First-principles data

RhAuIn4, (101)-oriented slab, around 7 Å thick, {111} surface in the parent cubic setting by PBEsol -> electron work function 4.1 eV